First-principles data

At the r²SCAN level, the (10-12) surface of TmCuPb (P63mc) (another cut) shows an E_surf of 1.2 J m⁻².
According to HSE, Li16NiFe8B7O32 (C2) has a calculated band gap of 3.4 eV.
At the r²SCAN level, Mg2Pd5Te (Pbam, #55) shows a net magnetic moment μ of 0.0 μB per atom.
At the r²SCAN level, CrB-type HfAl(130) surface shows a WF of 4.2 eV.
According to HSE06+D3, Bi3GaS6 (R3m, #160) has a net magnetic moment μ of 0.0 μB per atom.
According to r²SCAN+U, Ca7Ni12TiO32 (Cm, #8) has a modulus of elasticity in shear of 58 GPa and a Young's modulus of 154 GPa.
At the r²SCAN level, the (0001) surface of corundum-type In2O3 (R-3c) shows an adsorption energy (E_ad) of an intact H2O molecule with the exchange-correlation functional employed of -0.93 eV.
At the r²SCAN level, Al7W12MoO48 (P1) (remark: the magnetic order is undecided) shows a maximum on-site magnetic moment of 1.49 μ_B, a net magnetization of 0.03 T and an energy change from FM to the most stable non-FM ordering of 0.0 meV per magnetic atom.